Computed values

Ti2VFe (P4/mmm), (110) face, 4.1 Å film
functional: HSE06
computed band gap: 0.00 eV

ScMoB2 (Amm2), (010) face, 6.5 Å film
functional: GGA-PBEsol
computed band gap: 0.00 eV

La6ZnIn (I4/mmm)
functional: r²SCAN
computed band gap: 0.00 eV

Ca2LaN2 (C2/m)
functional: r2SCAN+rVV10
computed band gap: 0.00 eV

K2AuCoO4 (Amm2), (010) face, 8.8 Å film
functional: HISS
computed band gap: 3.93 eV

SrCaAg (C2/m), (001) face, 14.5 Å film
functional: HSE06
computed band gap: 0.00 eV

half-Heusler HfPtPb (F-43m), (110) surface, 4.5 Å film
functional: HSE06
computed band gap: 0.44 eV

MgZn3V2O8 (R-3m)
functional: GGA-PBEsol
computed band gap: 0.00 eV